Simulation summary

the gas-phase ligand exchange ReCl5 + Al(CH3)3 → Re(CH3)Cl4 + Al(CH3)2Cl was studied in CCSD(T)//ωB97X-D3(BJ) (remark: not checked against measurements; strong spin-orbit coupling is left out), where its ΔHr(T = 298 K) equals -117.0 kJ/mol.
the gas-phase oxidative addition Ir(hfac)(CO) + HCl → IrH(hfac)Cl(CO) (hfac: hexafluoroacetylacetonate) was studied in PBE0-D3(BJ)//ωB97X-D3(BJ) (remark: the same calculation in ωB97M-V missed its lab check on transition metals' reaction enthalpies), where its ΔHr(T = 298 K) equals -198.2 kJ/mol.
Within r2SCAN-D4//ωB97X-D3(BJ), the gas-phase reaction Ga(CH3)3 + PH3 → Ga(CH3)2(PH2) + CH4 is found to have a ΔHr(T = 298 K) of -66.6 kJ/mol.
Within r2SCAN-D4//ωB97X-D3(BJ), the gas-phase ligand exchange Al(CH3CH(CH3)O)(CH3)2 + Ga(CH3)3 → Al(CH3)3 + Ga(CH3CH(CH3)O)(CH3)2 (remark: not checked against measurements) is found to have a ΔHr(T = 298 K) of 54.3 kJ/mol.
Within PBE0-D3(BJ)//ωB97X-D3(BJ), the gas-phase addition RuOF4 + HI → Ru(OH)F4I (remark: not checked against measurements; spin-contaminated) is found to have a ΔHr(T = 298 K) of -67.5 kJ/mol.
the gas-phase reaction WBr5 + CH3CH2OH → W(CH3CH2O)Br4 + HBr was studied in PW6B95-D3(BJ)//ωB97X-D3(BJ) (remark: the same calculation in ωB97M-V missed its lab check on transition metals' reaction enthalpies; strong spin-orbit coupling is left out), where its ΔHr(T = 298 K) equals -43.8 kJ/mol.
the gas-phase ligand exchange Rh(EtCp)(chd) + AlCl3 → Rh(chd)Cl + Al(EtCp)Cl2 (chd: 1,3-cyclohexadiene) was studied in ωB97M-V//ωB97X-D3(BJ) (remark: not checked against measurements), where its ΔHr(T = 298 K) equals 138.6 kJ/mol, its Gibbs free energy of reaction at 100 °C and 1 bar equals 128.4 kJ/mol, its Gibbs free energy of reaction at 200 °C and 1 bar equals 126.1 kJ/mol, its Gibbs free energy of reaction at 300 °C and 1 bar equals 123.7 kJ/mol and its Gibbs free energy of reaction at 400 °C and 1 bar equals 121.5 kJ/mol.
Within CCSD(T)//ωB97X-D3(BJ), the gas-phase reaction NbCl4I + HI → NbCl3I2 + HCl (remark: the same calculation in ωB97M-V missed its lab check on transition metals' reaction enthalpies) is found to have a ΔHr(T = 298 K) of -1.4 kJ/mol.
the gas-phase reaction SiCl(CH3)(OCH3)2 + CH3OH → SiCl(OCH3)3 + CH4 was studied in CCSD(T)//ωB97X-D3(BJ), where its ΔHr(T = 298 K) equals -112.8 kJ/mol.
Within PW6B95-D3(BJ)//ωB97X-D3(BJ), the gas-phase ligand exchange via proton transfer WBr5 + CH3CH(CH3)OH → W(CH3CH(CH3)O)Br4 + HBr (remark: the same calculation in ωB97M-V missed its lab check on transition metals' reaction enthalpies; strong spin-orbit coupling is left out) is found to have a ΔHr(T = 298 K) of -48.6 kJ/mol.
Within ωB97M-V//ωB97X-D3(BJ), the gas-phase ligand exchange TaH3Cp2 + SiH3N(CH3)2 → TaH2(N(CH3)2)Cp2 + SiH4 (remark: not checked against measurements) is found to have a ΔHr(T = 298 K) of 64.3 kJ/mol, a Gibbs free energy of reaction at 100 °C and 1 bar of 76.2 kJ/mol, a Gibbs free energy of reaction at 200 °C and 1 bar of 79.4 kJ/mol, a Gibbs free energy of reaction at 300 °C and 1 bar of 82.7 kJ/mol and a Gibbs free energy of reaction at 400 °C and 1 bar of 85.9 kJ/mol.
the gas-phase reaction WHCl5 + H2 → WH2Cl4 + HCl was studied in PW6B95-D3(BJ)//ωB97X-D3(BJ) (remark: the same calculation in ωB97M-V missed its lab check on transition metals' reaction enthalpies), where its ΔHr(T = 298 K) equals 28.1 kJ/mol.
Within ωB97M-V//ωB97X-D3(BJ), the vapor-phase ligand metathesis of IrCl(CO)3 with SiH2Cl2 giving IrH(CO)3 and SiHCl3 (remark: not checked against measurements) is found to have a ΔHr(T = 298 K) of -26.3 kJ/mol, a Gibbs free energy of reaction at 100 °C and 1 bar of -27.3 kJ/mol, a Gibbs free energy of reaction at 200 °C and 1 bar of -27.9 kJ/mol, a Gibbs free energy of reaction at 300 °C and 1 bar of -28.6 kJ/mol and a Gibbs free energy of reaction at 400 °C and 1 bar of -29.4 kJ/mol.
Within PW6B95-D3(BJ)//ωB97X-D3(BJ), the gas-phase ligand exchange via proton transfer Ga(CH3)3 + (CH3)2NNH2 → Ga(CH3N(CH3)NH)(CH3)2 + CH4 is found to have a ΔHr(T = 298 K) of -72.1 kJ/mol.
Within PBE0-D3(BJ)//ωB97X-D3(BJ), the abstraction reaction Al(C2H5)3 + O → Al(CH3CH)(C2H5)2 + OH in the gas phase is found to have a ΔHr(T = 298 K) of -50.1 kJ/mol.
the gas-phase abstraction Rh(EtCp)(chd) + OH → Rh(cyclo[C(CHCH3)CHCHCHCH])(chd) + H2O (chd: 1,3-cyclohexadiene) was studied in PBE0-D3(BJ)//ωB97X-D3(BJ) (remark: the same calculation in ωB97M-V missed its lab check on transition metals' reaction enthalpies), where its ΔHr(T = 298 K) equals -123.4 kJ/mol.
the gas-phase ligand exchange Cu(acac)2 + Si2H6 → CuH(acac) + CH3C(O)CHC(CH3)OSiH2SiH3 (acac: acetylacetonate) was studied in r2SCAN-D4//ωB97X-D3(BJ) (remark: not checked against measurements), where its ΔHr(T = 298 K) equals 126.8 kJ/mol.
Within r2SCAN-D4//ωB97X-D3(BJ), the gas-phase ligand exchange MoCp2Cl2 + BH3 → MoHCp2Cl + BH2Cl (remark: not checked against measurements) is found to have a ΔHr(T = 298 K) of -56.6 kJ/mol.
Within r2SCAN-D4//ωB97X-D3(BJ), the gas-phase reaction MoCl4 + H2O2 → Mo(OOH)Cl3 + HCl (remark: the same calculation in ωB97M-V missed its lab check on transition metals' reaction enthalpies) is found to have a ΔHr(T = 298 K) of -12.0 kJ/mol.
the gas-phase reaction CH2CCHNCH2 → CH2NCHCCH + H was studied in CCSD(T)//PBE0-D3(BJ) (remark: not checked against measurements), where its ΔHr(T = 298 K) equals 352.7 kJ/mol.
the gas-phase reaction Ta(CH3O)4(NH2) + NH3 → Ta(CH3O)3(NH2)2 + CH3OH was studied in ωB97M-V//ωB97X-D3(BJ) (remark: this method missed its lab check on transition metals' reaction enthalpies), where its ΔHr(T = 298 K) equals 49.1 kJ/mol, its Gibbs free energy of reaction at 100 °C and 1 bar equals 45.3 kJ/mol, its Gibbs free energy of reaction at 200 °C and 1 bar equals 43.8 kJ/mol, its Gibbs free energy of reaction at 300 °C and 1 bar equals 42.3 kJ/mol and its Gibbs free energy of reaction at 400 °C and 1 bar equals 40.6 kJ/mol.
the gas-phase ligand exchange Al(CH3CH(CH3)O)(CH3)2 + SiCl(CH3)3 → Al(CH3CH(CH3)O)(CH3)Cl + Si(CH3)4 was studied in r2SCAN-D4//ωB97X-D3(BJ) (remark: not checked against measurements), where its ΔHr(T = 298 K) equals -54.3 kJ/mol.
the vapor-phase ligand metathesis of NiCl2 with Al(C2H5)3 giving Ni(C2H5)Cl and Al(C2H5)2Cl was studied in PW6B95-D3(BJ)//ωB97X-D3(BJ) (remark: not checked against measurements), where its ΔHr(T = 298 K) equals -33.1 kJ/mol.
the gas-phase reaction SiHCl3 + PH3 → PH2SiCl3 + H2 was studied in CCSD(T)//ωB97X-D3(BJ), where its ΔHr(T = 298 K) equals -7.7 kJ/mol.